First-principles data

An O atom (bonded to C, and to Cu of the surface; accepting an H bond from O) of intact adsorbed 2,2,6,6-tetramethyl-3,5-heptanedione (enol) on clean (111) surface of copper (adsorbate coverage of 0.67 per nm²) was studied in r2SCAN+rVV10, where its oxygen–carbon bond length equals 1.27 angstrom, its d(O–Cu_surf) equals 2.34 angstrom, its H···A hydrogen-bond length (accepted from O) equals 1.55 angstrom and its vertical position with respect to the top non-H surface atom prior to adsorption equals 2.5 angstrom.

Within r2SCAN+rVV10, an O atom (in C13H17HfO; bonded to C and Hf) of reacted Hf(MeCp)2Me(OMe) (split into C13H17HfO (on O) and CH3 (on Cu)) on bare Cu2O(111) (coverage 0.81 per nm²) (remark: another termination may be more stable; the surface is metastable, as it has a lower form; includes a rearrangement of the slab; other products may be lower) is found to have an oxygen–carbon bond length of 1.40 angstrom, an oxygen–hafnium bond length of 1.94 angstrom and a vertical position with respect to the top non-H surface atom prior to adsorption of 1.9 angstrom.

Within r2SCAN+rVV10, an O atom (in CHO2; bonded to C, and to Hf of the surface) of reacted HCOOH (split into CHO2 (on Hf) and H (on O)) on hydroxylated m-HfO₂(001) slab with 7.6 bridge-bonded OH per nm² of surface (adsorbate coverage of 0.95 per nm²) (remark: other products may be lower) is found to have an oxygen–carbon bond length of 1.27 angstrom, a d(O–Hf_surf) of 2.18 angstrom and a vertical position with respect to the top non-H surface atom prior to adsorption of 0.9 angstrom.

An O atom (bonded to C, and to Co of the surface; one of 3 alike) of intact adsorbed W(CO)6 on clean (0001) surface of cobalt (adsorbate coverage of 1.19 per nm²) was studied in r2SCAN+rVV10 (remark: at best metastable, as a reacted form is lower), where its oxygen–carbon bond length equals 1.21 angstrom, its d(O–Co_surf) equals 2.18 angstrom and its vertical position with respect to the top non-H surface atom prior to adsorption equals 2.2 angstrom.